{"formula": "Sn2Ge5C", "sg": "R3m", "xc": "PET-MAD-S 1.6 (machine-learned potential)", "elastic stiffness coefficient c44 [GPa]": 3.20, "Voigt-Reuss-Hill Poisson ratio ν_VRH": 0.364}
{"formula": "Na2MgSiSe4", "sg": "I-42m", "xc": "HSE06", "theoretical energy band gap [eV]": 3.15}